Relaxed structures from a DFT study of an ordered monolayer of the phosphonic acid C6H6F9O3P (R-PO(OH)2 → RPO3H* + ½ H2, R = 1H,1H,2H,2H-perfluorohexyl) on bare Ir(111)

They can include metastable forms, forms that only their symmetry keeps from distorting, and reference structures, such as a clean host or a free molecule. Many lattices were held, and may come from another functional. Learned potentials proposed many of the starting structures, and made any amorphous part.

A slab (12 C, 18 F, 10 H, 40 Ir, 6 O and 2 P atoms), relaxed in rev-vdW-DF2 with the first 20 atoms held:
88
Lattice="-8.1328 -4.6954 0 1.3555 -7.0432 0 0 0 36" pbc="T T F"
Ir -6.777 -10.174 1
Ir -5.422 -7.826 1
Ir -2.711 -7.826 1
Ir -6.777 -5.478 1
Ir -4.066 -5.478 1
Ir -1.355 -5.478 1
Ir -5.422 -3.13 1
Ir -2.711 -3.13 1
Ir 0 -3.13 1
Ir -1.355 -0.783 1
Ir -6.777 -8.608 3.213
Ir -4.066 -8.608 3.213
Ir -5.422 -6.261 3.213
Ir -2.711 -6.261 3.213
Ir 0 -6.261 3.213
Ir -6.777 -3.913 3.213
Ir -4.066 -3.913 3.213
Ir -1.355 -3.913 3.213
Ir -2.711 -1.565 3.213
Ir 0 -1.565 3.213
Ir -5.427 -9.383 5.425
Ir -4.074 -7.043 5.44
Ir -1.362 -7.035 5.425
Ir -5.416 -4.707 5.419
Ir -0.008 -4.694 5.44
Ir -4.066 -2.351 5.401
Ir -1.35 -2.359 5.42
Ir 0 -0.002 5.401
Ir -6.78 -7.061 5.462
Ir -2.713 -4.714 5.462
Ir -6.764 -10.205 7.602
Ir -2.697 -7.857 7.601
Ir 0 -7.824 7.6
Ir -6.805 -5.454 7.597
Ir -5.422 -3.13 7.599
Ir -2.741 -3.107 7.598
Ir -5.425 -7.846 7.666
Ir -4.086 -5.455 7.668
Ir -1.359 -5.498 7.667
Ir -0.02 -3.108 7.667
O -5.313 -7.854 9.837
O -1.246 -5.506 9.839
O -4.308 -5.449 9.802
O -0.243 -3.1 9.8
H -6.25 -9.104 10.372
H -2.185 -6.758 10.374
P -4.361 -6.82 10.486
P -0.294 -4.472 10.486
O -6.965 -9.798 10.562
O -2.9 -7.452 10.565
H -6.985 -5.997 11.609
H -2.915 -3.65 11.608
H -5.894 -4.634 11.942
H -1.826 -2.285 11.943
C -4.936 -6.585 12.173
C -0.866 -4.234 12.173
C -6.159 -5.654 12.257
C -2.091 -3.306 12.257
H -5.161 -7.585 12.581
H -1.087 -5.234 12.584
H -4.1 -6.177 12.761
H -0.03 -3.822 12.758
F -3.475 -9.717 13.318
F 0.59 -7.367 13.32
F -6.074 -10.421 13.524
F -2.006 -8.075 13.524
C -6.647 -5.632 13.694
C -2.579 -3.286 13.694
F -7.129 -6.887 14.031
C -7.781 -4.611 14.008
F -3.062 -4.541 14.028
C -3.714 -2.265 14.007
F -5.606 -5.37 14.553
F -1.539 -3.024 14.553
F -4.963 -8.392 15.093
F -0.896 -6.042 15.097
C -6.779 -11.494 15.529
C -2.713 -9.148 15.527
F -3.468 -6.876 15.624
F 0.599 -4.525 15.624
C -3.869 -8.145 15.849
C 0.199 -5.794 15.851
F -4.411 -3.324 16.025
F -0.344 -0.974 16.027
F -5.687 -11.036 16.207
F -1.622 -8.69 16.207
F -4.206 -8.269 17.15
F -0.136 -5.918 17.152

A slab (12 C, 18 F, 10 H, 40 Ir, 6 O and 2 P atoms), relaxed in rev-vdW-DF2 with the first 20 atoms held:
88
Lattice="-8.1328 -4.6954 0 1.3555 -7.0432 0 0 0 36" pbc="T T F"
Ir -6.777 -10.174 1
Ir -5.422 -7.826 1
Ir -2.711 -7.826 1
Ir -6.777 -5.478 1
Ir -4.066 -5.478 1
Ir -1.355 -5.478 1
Ir -5.422 -3.13 1
Ir -2.711 -3.13 1
Ir 0 -3.13 1
Ir -1.355 -0.783 1
Ir -6.777 -8.608 3.213
Ir -4.066 -8.608 3.213
Ir -5.422 -6.261 3.213
Ir -2.711 -6.261 3.213
Ir 0 -6.261 3.213
Ir -6.777 -3.913 3.213
Ir -4.066 -3.913 3.213
Ir -1.355 -3.913 3.213
Ir -2.711 -1.565 3.213
Ir 0 -1.565 3.213
Ir -6.778 -11.729 5.429
Ir -5.423 -9.4 5.447
Ir -6.799 -7.058 5.422
Ir -4.074 -7.045 5.389
Ir -1.357 -7.027 5.43
Ir -5.42 -4.689 5.408
Ir -2.704 -4.695 5.439
Ir -4.072 -2.355 5.43
Ir -1.357 -2.352 5.429
Ir 0.006 -4.704 5.488
Ir -5.404 -7.806 7.602
Ir -2.733 -7.815 7.598
Ir -0.009 -7.818 7.595
Ir -6.767 -5.506 7.584
Ir -4.084 -5.515 7.592
Ir -2.728 -3.108 7.612
Ir -6.753 -10.197 7.684
Ir -1.378 -5.513 7.681
Ir -5.41 -3.149 7.658
Ir 0.013 -3.107 7.667
O -6.559 -10.161 9.809
O -0.219 -3.083 9.818
O -1.488 -5.373 9.862
O -5.335 -3.316 9.869
O -2.73 -3.093 9.873
H -7.117 -5.801 10.045
H -3.68 -3.385 10.092
P -1.386 -3.927 10.337
P -5.333 -10.724 10.536
O -6.816 -5.251 10.819
H -5.259 -7.978 11.615
H -1.87 -1.643 11.991
C -1.428 -3.793 12.132
C -5.331 -10.099 12.218
H -3.718 -8.627 12.232
C -4.811 -8.661 12.357
H -0.177 -2.025 12.361
H -0.646 -4.447 12.55
H -2.401 -4.186 12.475
H -6.374 -10.181 12.568
C -1.215 -2.328 12.556
H -6.091 -3.745 12.834
F -4.99 -5.813 13.448
C -5.186 -8.162 13.74
F -6.553 -7.946 13.784
F -3.15 -6.947 13.924
F -0.35 -6.832 13.865
C -1.52 -2.146 14.03
C -4.487 -6.85 14.201
F -2.887 -2.255 14.246
F -7.845 -5.328 14.343
C -1.056 -0.765 14.587
F -4.908 -9.122 14.69
F -0.922 -3.131 14.775
F -4.808 -4.123 15.552
C -4.646 -6.516 15.724
F -2.805 -4.984 15.842
F 0.4 -5.178 15.884
C 0.057 -7.551 16.109
F -5.968 -6.58 16.059
C -4.115 -5.112 16.156
F -1.287 -7.486 16.325
F -3.963 -7.439 16.456
C 0.695 -6.237 16.672
F -6.096 -11.05 16.758
F -0.785 -1.54 16.839
F -4.256 -4.986 17.492
F 0.201 -6.009 17.907

A slab (12 C, 18 F, 10 H, 40 Ir, 6 O and 2 P atoms), relaxed in rev-vdW-DF2 with the first 20 atoms held:
88
Lattice="-8.1328 -4.6954 0 1.3555 -7.0432 0 0 0 36" pbc="T T F"
Ir -6.777 -10.174 1
Ir -5.422 -7.826 1
Ir -2.711 -7.826 1
Ir -6.777 -5.478 1
Ir -4.066 -5.478 1
Ir -1.355 -5.478 1
Ir -5.422 -3.13 1
Ir -2.711 -3.13 1
Ir 0 -3.13 1
Ir -1.355 -0.783 1
Ir -6.777 -8.608 3.213
Ir -4.066 -8.608 3.213
Ir -5.422 -6.261 3.213
Ir -2.711 -6.261 3.213
Ir 0 -6.261 3.213
Ir -6.777 -3.913 3.213
Ir -4.066 -3.913 3.213
Ir -1.355 -3.913 3.213
Ir -2.711 -1.565 3.213
Ir 0 -1.565 3.213
Ir -5.418 -9.399 5.422
Ir -6.792 -7.055 5.419
Ir -4.069 -7.036 5.404
Ir -1.357 -7.035 5.43
Ir -5.419 -4.693 5.419
Ir -0.005 -4.696 5.431
Ir -4.067 -2.357 5.438
Ir -0.002 -0.005 5.397
Ir -2.704 -4.689 5.467
Ir -1.357 -2.366 5.458
Ir -6.764 -10.206 7.587
Ir -5.411 -7.818 7.595
Ir -2.73 -7.81 7.594
Ir -6.787 -5.49 7.59
Ir -4.089 -5.512 7.616
Ir -1.345 -0.779 7.597
Ir -4.091 -10.179 7.652
Ir -1.351 -5.506 7.664
Ir -2.72 -3.095 7.685
Ir 0.025 -3.119 7.668
O -5.514 -3.257 9.813
O 0.152 -3.233 9.828
O -1.259 -5.44 9.858
O -2.928 -2.866 9.892
H -2.879 -5.363 10.161
O -6.941 -10.282 10.309
H -6.012 -9.93 10.273
O -3.879 -5.198 10.251
P -0.087 -4.61 10.435
P -4.148 -3.612 10.433
H -6.207 -4.656 12.064
C -0.39 -4.433 12.202
C -4.411 -3.395 12.211
H -1.728 -6.155 12.276
H -1.154 -3.647 12.313
H -3.519 -9.447 12.356
H -0.055 -6.526 12.739
H -4.771 -5.484 12.695
C -5.322 -4.533 12.712
H 0.534 -4.067 12.681
H -3.45 -3.4 12.746
C -0.848 -5.765 12.812
F -7.728 -5.687 13.997
F -5.349 -10.266 14.141
C -5.82 -4.291 14.122
F -3.069 -7.072 14.193
C -1.218 -5.603 14.272
F -2.126 -4.568 14.423
F -5.794 -6.649 14.497
F -1.074 -7.958 14.571
C -6.563 -5.534 14.716
C -1.879 -6.888 14.863
F -0.113 -5.276 15.02
F -4.779 -3.963 14.957
F -0.643 -2.314 16.108
C -6.903 -5.489 16.239
F -4.073 -8.355 16.349
C -2.166 -6.883 16.398
F -6.325 -11.439 16.479
F -2.948 -5.804 16.689
F -6.847 -7.836 16.75
C -7.645 -6.749 16.801
F -3.47 -2.208 16.795
C -2.885 -8.154 16.96
F -5.746 -5.376 16.953
F -0.983 -6.77 17.069
F 0.16 -1.813 18.09
F -3.104 -7.971 18.281

A slab (12 C, 18 F, 10 H, 40 Ir, 6 O and 2 P atoms), relaxed in rev-vdW-DF2 with the first 20 atoms held:
88
Lattice="1.3555 11.7386 0 -5.4218 0 0 0 0 36" pbc="T T F"
Ir -2.711 1.565 1
Ir 0 1.565 1
Ir -4.066 3.913 1
Ir -1.355 3.913 1
Ir -2.711 6.261 1
Ir 0 6.261 1
Ir -4.066 8.608 1
Ir -1.355 8.608 1
Ir -2.711 10.956 1
Ir 0 10.956 1
Ir -4.066 0.782 3.213
Ir -1.355 0.782 3.213
Ir -2.711 3.13 3.213
Ir 0 3.13 3.213
Ir -4.066 5.478 3.213
Ir -1.355 5.478 3.213
Ir -2.711 7.826 3.213
Ir 0 7.826 3.213
Ir -4.066 10.173 3.213
Ir -1.355 10.173 3.213
Ir 0.001 0.006 5.43
Ir -4.071 2.348 5.443
Ir -1.351 2.345 5.437
Ir 0 4.69 5.435
Ir -4.059 7.04 5.438
Ir -1.36 7.038 5.418
Ir -2.72 9.383 5.424
Ir 0.011 9.38 5.425
Ir -1.355 11.735 5.403
Ir -2.717 4.694 5.46
Ir -2.714 1.537 7.602
Ir -1.355 3.916 7.628
Ir -0.002 6.271 7.594
Ir -1.339 8.63 7.588
Ir -2.691 10.964 7.602
Ir -0.015 10.961 7.602
Ir -0.003 1.538 7.668
Ir -4.066 3.908 7.66
Ir -2.686 6.271 7.654
Ir -4.071 8.637 7.659
O -2.517 6.446 9.765
O -3.994 8.616 9.783
O -0.059 1.529 9.853
O -4.231 3.815 10.078
O -1.293 3.828 10.069
H -2.224 3.522 10.239
P 0.002 2.914 10.473
H -4.677 5.456 10.466
P -3.571 7.312 10.47
O 0.56 6.407 10.739
H -1.9 8.231 11.829
C -2.893 7.809 12.064
H -4.061 9.649 12.067
C -0.076 2.766 12.271
H -1.038 2.289 12.526
H -0.637 4.867 12.535
H -4.703 2.068 12.585
H -2.74 6.916 12.691
H -4.334 4.535 12.782
C -3.773 8.85 12.768
C 0.076 4.135 12.948
H 0.727 8.395 13.166
F -1.89 10.141 13.45
F 0.992 11.386 13.837
C -3.018 9.479 13.919
C -0.154 4.047 14.442
F -0.769 6.334 14.578
F -1.447 3.626 14.697
C -3.857 10.507 14.728
F -2.578 8.509 14.793
F -4.057 5.804 14.902
F -4.721 3.127 15.005
F -3.708 0.565 15.121
C 0.072 5.414 15.16
F 0.559 9.825 15.359
C -3.069 11.348 15.784
F -0.935 0.968 16.237
F -2.2 10.55 16.467
C -0.152 5.441 16.704
C -5.329 0.327 16.842
F -0.821 7.74 16.929
F -1.436 5.056 16.969
F -4.104 7.288 17.186
F -4.712 4.56 17.288
C 0.062 6.83 17.394
F -4.586 1.232 17.514
F 0.949 11.175 17.724
F -0.129 6.678 18.722

A slab (6 C, 9 F, 5 H, 24 Ir, 3 O and 1 P atoms), relaxed in rev-vdW-DF2 with the first 12 atoms held:
48
Lattice="-1.3555 7.0432 0 -5.4218 0 0 0 0 36" pbc="T T F"
Ir -5.422 1.565 1
Ir -2.711 1.565 1
Ir -4.066 3.913 1
Ir -1.355 3.913 1
Ir -5.422 6.261 1
Ir -2.711 6.261 1
Ir -4.066 0.782 3.213
Ir -1.355 0.782 3.213
Ir -5.422 3.13 3.213
Ir -2.711 3.13 3.213
Ir -4.066 5.478 3.213
Ir -1.355 5.478 3.213
Ir -2.711 0.011 5.442
Ir -1.365 2.344 5.43
Ir -4.062 2.352 5.444
Ir -5.413 4.687 5.431
Ir -2.723 4.689 5.435
Ir -6.774 7.041 5.405
Ir -5.437 1.539 7.589
Ir -1.338 3.929 7.595
Ir -5.44 6.259 7.608
Ir -2.689 6.269 7.606
Ir -2.7 1.558 7.669
Ir -4.069 3.931 7.673
O -2.653 1.67 9.785
O -4.012 3.881 9.791
H -5.576 1.49 10.164
P -3.673 2.568 10.524
O -5 1.769 10.922
H -1.225 4.06 11.416
H -2.64 5.084 11.771
C -2.992 2.964 12.136
C -2.078 4.197 12.102
H -2.445 2.071 12.482
H -3.838 3.126 12.821
F -5.023 5.66 12.86
F -1.486 6.8 13.123
C -1.534 4.449 13.496
C -6.154 5.779 13.637
F -0.694 3.414 13.872
F -2.458 0.441 14.428
F -2.562 4.478 14.415
F -4.319 1.522 14.875
C -5.733 6.175 15.091
C -3.558 0.458 15.219
F -4.981 5.17 15.623
F -1.429 6.345 15.856
F -3.164 0.604 16.5

A slab (6 C, 9 F, 5 H, 24 Ir, 3 O and 1 P atoms), relaxed in rev-vdW-DF2 with the first 12 atoms held:
48
Lattice="-1.3555 7.0432 0 -5.4218 0 0 0 0 36" pbc="T T F"
Ir -5.422 1.565 1
Ir -2.711 1.565 1
Ir -4.066 3.913 1
Ir -1.355 3.913 1
Ir -5.422 6.261 1
Ir -2.711 6.261 1
Ir -4.066 0.782 3.213
Ir -1.355 0.782 3.213
Ir -5.422 3.13 3.213
Ir -2.711 3.13 3.213
Ir -4.066 5.478 3.213
Ir -1.355 5.478 3.213
Ir -5.42 0.01 5.427
Ir -4.07 2.347 5.438
Ir -1.349 2.35 5.447
Ir -5.43 4.69 5.428
Ir -2.708 4.684 5.436
Ir -4.063 7.041 5.399
Ir -2.709 1.529 7.592
Ir -4.058 3.933 7.61
Ir -5.405 6.272 7.595
Ir -2.721 6.266 7.599
Ir -5.408 1.539 7.663
Ir -1.367 3.923 7.661
O -5.337 1.586 9.845
O -1.335 3.78 9.885
O -4.252 3.945 10.105
H -3.329 3.603 10.253
P -5.547 2.992 10.399
C -5.633 2.848 12.199
F -2.286 5.08 12.26
H -1.101 2.244 12.436
H -5.071 4.959 12.434
H -4.765 2.23 12.488
C -5.603 4.17 12.987
C -1.551 4.698 13.362
F -1.913 0.203 13.525
F -6.029 6.841 13.76
H -5.058 4.013 13.931
F -2.294 3.717 14.006
C -1.457 5.923 14.328
C -2.779 6.667 14.663
F -3.687 5.761 15.132
F -0.383 1.672 15.39
F -6.339 5.491 15.51
C -1.314 0.752 15.742
F -2.516 1.368 15.834
F -0.995 0.249 16.949

A slab (6 C, 9 F, 5 H, 24 Ir, 3 O and 1 P atoms), relaxed in rev-vdW-DF2 with the first 12 atoms held:
48
Lattice="-1.3555 7.0432 0 -5.4218 0 0 0 0 36" pbc="T T F"
Ir -5.422 1.565 1
Ir -2.711 1.565 1
Ir -4.066 3.913 1
Ir -1.355 3.913 1
Ir -5.422 6.261 1
Ir -2.711 6.261 1
Ir -4.066 0.782 3.213
Ir -1.355 0.782 3.213
Ir -5.422 3.13 3.213
Ir -2.711 3.13 3.213
Ir -4.066 5.478 3.213
Ir -1.355 5.478 3.213
Ir -5.42 0.014 5.434
Ir -2.711 0.001 5.416
Ir -1.353 2.343 5.438
Ir -4.069 2.351 5.44
Ir -5.412 4.688 5.422
Ir -2.715 4.688 5.42
Ir -2.703 1.536 7.601
Ir -1.358 3.933 7.591
Ir -5.426 6.25 7.601
Ir -2.708 6.253 7.598
Ir -5.439 1.546 7.668
Ir -4.057 3.941 7.66
O -3.986 3.891 9.827
O -5.412 1.708 9.888
O -2.903 1.542 10.155
H -1.981 1.909 10.228
P -4.2 2.495 10.407
C -4.307 2.697 12.206
F -1.399 6.993 12.25
H -5.339 2.998 12.449
H -3.676 3.573 12.425
H -3.004 0.977 12.583
C -3.834 1.515 13.067
C -4.922 0.51 13.384
F -1.7 4.573 13.591
F -4.726 5.781 13.574
H -3.461 1.891 14.032
F -0.545 1.126 14.059
C -5.737 6.392 14.274
C -1.321 5.281 14.704
F -5.018 3.711 15.321
F -2.428 5.843 15.266
F -5.208 6.937 15.417
C -6.189 4.248 15.742
F -1.675 3.251 15.876
F -5.998 4.821 16.945

A slab (6 C, 9 F, 5 H, 28 Ir, 3 O and 1 P atoms), relaxed in rev-vdW-DF2 with the first 14 atoms held:
52
Lattice="-5.4218 -4.6954 0 1.3555 -7.0432 0 0 0 36" pbc="T T F"
Ir -4.066 -10.174 1
Ir -2.711 -7.826 1
Ir 0 -7.826 1
Ir -4.066 -5.478 1
Ir -1.355 -5.478 1
Ir -2.711 -3.13 1
Ir 0 -3.13 1
Ir -4.066 -8.608 3.213
Ir -1.355 -8.608 3.213
Ir -2.711 -6.261 3.213
Ir 0 -6.261 3.213
Ir -4.066 -3.913 3.213
Ir -1.355 -3.913 3.213
Ir 0 -1.565 3.213
Ir -2.712 -9.394 5.402
Ir -4.064 -7.04 5.432
Ir -1.352 -7.035 5.439
Ir -5.405 -4.707 5.446
Ir -2.708 -4.706 5.448
Ir -0.01 -4.708 5.432
Ir -1.353 -2.352 5.41
Ir -4.056 -10.167 7.613
Ir -2.711 -7.862 7.605
Ir -0.002 -7.846 7.613
Ir -2.712 -3.103 7.605
Ir -0.006 -3.138 7.607
Ir -4.082 -5.491 7.68
Ir -1.338 -5.486 7.676
O -3.993 -5.63 9.798
O -1.39 -5.497 9.791
H -2.816 -2.874 10.155
P -2.707 -5.216 10.534
C -2.831 -3.502 11.07
F -0.314 -7.886 11.297
H -3.825 -3.385 11.53
H -0.719 -3.223 11.556
H -2.483 -6.894 11.963
O -2.652 -5.929 11.951
C -1.707 -3.098 12.03
C -1.852 -1.641 12.401
F 0.71 -5.962 12.739
F -1.805 -8.429 12.852
H -1.731 -3.708 12.946
F -5.049 -6.23 13.185
C -0.898 -1.172 13.538
C 0.462 -6.688 13.874
F -0.765 -6.338 14.358
F -3.995 -4.069 14.456
F -1.24 -1.856 14.677
C -3.895 -10.929 14.927
F -4.072 -9.609 15.166
F -4.031 -11.604 16.086

A slab (6 C, 9 F, 5 H, 28 Ir, 3 O and 1 P atoms), relaxed in rev-vdW-DF2 with the first 14 atoms held:
52
Lattice="-5.4218 -4.6954 0 1.3555 -7.0432 0 0 0 36" pbc="T T F"
Ir -4.066 -10.174 1
Ir -2.711 -7.826 1
Ir 0 -7.826 1
Ir -4.066 -5.478 1
Ir -1.355 -5.478 1
Ir -2.711 -3.13 1
Ir 0 -3.13 1
Ir -4.066 -8.608 3.213
Ir -1.355 -8.608 3.213
Ir -2.711 -6.261 3.213
Ir 0 -6.261 3.213
Ir -4.066 -3.913 3.213
Ir -1.355 -3.913 3.213
Ir 0 -1.565 3.213
Ir -2.707 -9.381 5.437
Ir -1.363 -7.054 5.43
Ir -2.71 -4.699 5.409
Ir 0.001 -4.691 5.431
Ir -1.342 -2.358 5.442
Ir -0.001 -0.004 5.402
Ir -4.064 -7.053 5.454
Ir -4.067 -10.209 7.604
Ir 0.01 -7.82 7.611
Ir -1.365 -5.483 7.606
Ir -4.068 -5.45 7.606
Ir -2.713 -3.15 7.613
Ir -2.697 -7.833 7.679
Ir -0.013 -3.141 7.676
O -2.77 -7.715 9.798
O 0.047 -3.149 9.791
H -3.958 -10.467 10.153
P -4.057 -8.126 10.534
C -3.938 -9.841 11.069
F 0.314 -7.802 11.293
H -2.942 -9.962 11.525
H -0.628 -5.418 11.564
O -4.112 -7.413 11.951
H -4.284 -6.449 11.966
C 0.363 -5.549 12.032
C 0.507 -7.007 12.398
F -2.032 -2.691 12.74
F -4.958 -4.917 12.837
H 0.395 -4.942 12.95
F -1.712 -7.12 13.2
C -0.437 -7.479 13.542
C -1.788 -1.964 13.875
F -0.558 -2.306 14.359
F -2.751 -9.302 14.45
F -0.087 -6.797 14.679
C -1.495 -9.469 14.927
F -2.66 -3.743 15.172
F -1.37 -8.788 16.084

A slab (6 C, 9 F, 5 H, 28 Ir, 3 O and 1 P atoms), relaxed in rev-vdW-DF2 with the first 14 atoms held:
52
Lattice="-5.4218 -4.6954 0 1.3555 -7.0432 0 0 0 36" pbc="T T F"
Ir -4.066 -10.174 1
Ir -2.711 -7.826 1
Ir 0 -7.826 1
Ir -4.066 -5.478 1
Ir -1.355 -5.478 1
Ir -2.711 -3.13 1
Ir 0 -3.13 1
Ir -4.066 -8.608 3.213
Ir -1.355 -8.608 3.213
Ir -2.711 -6.261 3.213
Ir 0 -6.261 3.213
Ir -4.066 -3.913 3.213
Ir -1.355 -3.913 3.213
Ir 0 -1.565 3.213
Ir -2.724 -9.401 5.432
Ir -1.347 -7.051 5.438
Ir -4.066 -7.044 5.405
Ir 1.35 -7.044 5.45
Ir -2.705 -4.703 5.415
Ir 0.007 -4.702 5.434
Ir -1.357 -2.34 5.43
Ir -2.732 -7.825 7.608
Ir -4.045 -5.495 7.609
Ir -1.377 -5.455 7.616
Ir -2.713 -3.139 7.606
Ir 0.008 -3.116 7.604
Ir -4.05 -10.161 7.677
Ir -0.012 -7.853 7.664
O -0.022 -7.82 9.823
O -4.118 -10.245 9.86
O -1.191 -5.525 10.137
H -2.023 -6.042 10.244
P 0.164 -6.41 10.386
F -2.723 -7.155 11.805
C 0.35 -6.581 12.177
H -4.039 -11.635 12.322
H -0.627 -8.533 12.339
H 0.29 -5.578 12.622
C -0.603 -7.568 12.871
C -2.03 -7.073 13.009
F 0.407 -3.156 13.013
F -2.062 -5.748 13.396
F -2.774 -9.217 13.705
H -0.23 -7.755 13.89
C -2.858 -7.891 14.048
C -4.372 -7.523 14.173
F -4.502 -6.175 14.376
F -1.034 -3.217 15.233
F -2.278 -7.729 15.28
F 0.406 -4.879 15.259
C 0.28 -3.533 15.339
F -4.697 -7.817 16.542

A slab (6 C, 9 F, 5 H, 28 Ir, 3 O and 1 P atoms), relaxed in rev-vdW-DF2 with the first 14 atoms held:
52
Lattice="-5.4218 -4.6954 0 1.3555 -7.0432 0 0 0 36" pbc="T T F"
Ir -4.066 -10.174 1
Ir -2.711 -7.826 1
Ir 0 -7.826 1
Ir -4.066 -5.478 1
Ir -1.355 -5.478 1
Ir -2.711 -3.13 1
Ir 0 -3.13 1
Ir -4.066 -8.608 3.213
Ir -1.355 -8.608 3.213
Ir -2.711 -6.261 3.213
Ir 0 -6.261 3.213
Ir -4.066 -3.913 3.213
Ir -1.355 -3.913 3.213
Ir 0 -1.565 3.213
Ir -2.724 -9.404 5.445
Ir -1.342 -7.056 5.441
Ir -4.066 -7.047 5.408
Ir 1.351 -7.045 5.445
Ir -2.708 -4.698 5.401
Ir 0.009 -4.704 5.432
Ir -1.357 -2.339 5.433
Ir -2.724 -7.823 7.61
Ir -4.038 -5.496 7.6
Ir -1.381 -5.466 7.603
Ir -2.707 -3.146 7.611
Ir 0 -3.126 7.607
Ir -4.069 -10.157 7.681
Ir -0.015 -7.839 7.689
O -4.254 -10.156 9.79
O 0.04 -7.8 9.82
H -3.859 -5.757 9.975
P 0.99 -6.809 10.522
H -2.251 -4.208 10.547
C -4.176 -5.193 10.88
C -3.104 -4.145 11.247
H -3.487 -3.113 11.174
H -4.324 -5.951 11.666
O 0.478 -6.529 11.993
H -0.435 -6.183 12.103
F -0.476 -3.422 12.139
C -2.591 -4.36 12.648
F -2.045 -5.657 12.747
F -2.032 -2.1 13.029
C -1.483 -3.353 13.075
F -3.6 -4.306 13.57
F -4.125 -7.295 14.008
F -0.286 -4.808 14.545
C -0.851 -3.564 14.49
C 0.263 -2.54 14.883
F -0.22 -1.281 14.909
F -1.831 -3.478 15.434
F -4.698 -7.552 16.112
